Calculated properties

| Formula | Space group | Case | Functional | Remark | Result |
|---|---|---|---|---|---|
| A-type lanthanum oxide | - | (Ge_{La} + Ge_{La}) complex | hybrid DFT (HSE06) | the host may rearrange around Ge_La–Ge_La(+3) | triple donor level (+3/+2) above E_v 0.65 eV; triple donor level (+3/+2) below E_c 4.65 eV |
| NiₓMn₁₋ₓWO₄ (x = 0.5) | P2/c, monoclinic | randomly substituted solid solution | hybrid DFT (HSE06) | - | theoretical band gap 3.04 eV |
| zinc gallate | Imma, orthorhombic | (001) facet, top layer half a plane of Ga₂O₄, then Ga | DFT (r2SCAN) | - | specific surface energy 1.31 J/m^2 |
| CaCu4P3 | P4/mmm | (001) surface, ending in half a plane of Ca over P | DFT (r2SCAN) | - | specific surface energy 1.00 J/m^2 |
| ZnCa₂AsN | P2₁/m, monoclinic | (001) facet, top layer Ca, then As | DFT (r2SCAN) | - | outward displacement of the outermost Ca atoms relative to the slab centre -0.16 Å |
| AlGa₃O₆ | R3̄, rhombohedral | point defect Alᵢ, at the allowed chemical potentials that minimize its formation energy | r²SCAN with HSE06 band edges | further charges may be stable | defect formation enthalpy with the Fermi energy at midgap 0.40 eV |
| WGaSr₂O₆ | P2₁/c, monoclinic | (011) facet, top layer half a plane of Ga, then SrO₂, from the bulk band edges | r²SCAN+U | - | conduction band minimum below the vacuum level 2.59 eV |
| HfSrSi₃O₉ | P6̄c2, hexagonal | point defect F_{O}, 12l site at (0.09, 0.39, 0.12), under the defect's most favorable growth conditions | r²SCAN with HSE06 band edges | - | defect formation enthalpy with the Fermi energy at midgap 0.41 eV |
| AlGaZnTe₄ | I4̄, tetragonal | (110) facet, top layer half a plane of GaTe₂, then Te, from the bulk band edges | r²SCAN+rVV10 | - | ionization energy 5.83 eV |
| YAG (Y3Al5O12) | Ia-3d | O vacancy | r²SCAN with HSE06 band edges | further charges may be stable | double donor level (+2/+1) above E_v 3.55 eV; double donor level (+2/+1) below E_c 2.70 eV; donor level (+1/0) above E_v 3.99 eV; donor ionization energy (+1/0) 2.26 eV |
| Ag₆BaF₁₂ | R3̄m, rhombohedral | (011̄2) facet, top layer 2 F (out of AgF₂), then Ag (out of AgF₂) and 2 F, from the bulk band edges | DFT (r2SCAN) | - | ionization energy 6.61 eV |
| ZnBa₂O₃ | C2/c, monoclinic | (101̄) facet, top layer BaZn, then BaO₂, from the bulk band edges | DFT (r2SCAN) | - | conduction band minimum below the vacuum level 0.09 eV |
| Cu3Au-type Mn₃Ge | - | (110) facet, top layer half a plane of Mn, then MnGe | DFT (r2SCAN) | - | WF 4.01 eV |
| Cu₂LaSi₂ | I4/mmm, tetragonal | (101) facet, top layer Cu, then Si | DFT (r2SCAN) | - | WF 4.82 eV |
| Mo₂PrTlO₈ | P4/nnc, tetragonal | (201) facet, top layer O (out of Mo₂O₂), then O, half a plane of Mo₂O₂, O, TlPrO₂, O, O, Mo₂O (out of Mo₂O₂) and O, from the bulk band edges | hybrid DFT (HSE06) | 4f levels left out | conduction band minimum below the vacuum level 3.68 eV |
| C₇H₁₂AgNO₃S | C2, monoclinic | (100) facet, top layer H, then C, half a plane of H, Ag, S and H | r²SCAN+rVV10 | - | outward displacement of the outermost H atoms relative to the slab centre 0.25 Å |